DFT results

compound  symmetry  method  remark  exothermicity of the reaction with ice [eV per molecule]
AlVO4  Cmcm  r2SCAN  the crystal is unstable  0.22
hexagonal YNb₃O₆  P6̄2m, #189  r2SCAN  -  0.73